Q: What does r2SCAN+rVV10 give for the etch step (*O)3Si(CH3) + H2O(g) → (*O)3Si(OH) + CH4(g) (H2O replacing CH3) on amorphous SiO₂ slab with 4.1 Si-bound CH₃ groups per nm² of surface (at the silicon atom originally bound to oxygen at 1.62, 1.64 and 1.67 Å and to carbon at 1.85 Å, with the 1.85 Å bond being cleaved, 1.45 nm² slab model) (remark: may include the release of crowding strain; one patch of a glass that a learned potential made; one site of one small amorphous model)?
A: The ΔE_ZPE (separated reactants → separated products) is 0.02 eV.

Task: estimate the r2SCAN+rVV10 result for the etch step (*Ge)SiF3 + HF(g) → *GeH + SiF4(g) (HF breaking the last Si-Ge back bond; once the site has reacted with 2 F2) on Si₀.₅Ge₀.₅(100)-(2×1), with one F on each dimer atom (1.22 nm² cell, Si site starting with 1.56, 1.59 and 1.59 Å bonds to F and one 2.36 Å bond to Ge) (remark: one random arrangement of the alloy; other bonds change too).
Answer: ZPVE correction to ΔE_rxn (separated products relative to separated reactants) 0.01 eV